First-principles data

According to HSE06 hybrid DFT, Cr on Ge's site in rutile GeO2 (space group P42/mnm) (charge -1, spin 3/2, about D2h symmetry, nucleus: Cr with 6 O at 1.94 to 1.97 Å, part of the defect and with the most spin) (remark: transition-metal guests' couplings missed their lab check; the orbital term is left out, and may be large) has a smallest-magnitude principal HFCC A<sub>ii</sub>(⁵³Cr) of 28.6 MHz, an intermediate-magnitude principal value of the ⁵³Cr hyperfine tensor of 29.8 MHz, a ⁵³Cr hyperfine tensor eigenvalue with the largest absolute value of 32.2 MHz and a core contribution to the hyperfine constant A<sub>iso</sub>(⁵³Cr) of 54.7 MHz.